First-principles data

Compound	Space group	Functional	Surface energy per unit area [J m-2]
MnCu₄Sn(331) surface	F-43m	r²SCAN	1.47